La₈Ti₇SnRuSb₇O₄₈ (space group P312); r2SCAN (remark: the magnetic order is undecided); largest atom-resolved magnetic moment 1.58 Bohr magnetons; magnetization 0.04 T; lowest energy among non-FM spin configurations, referenced to FM 0.0 meV per magnetic atom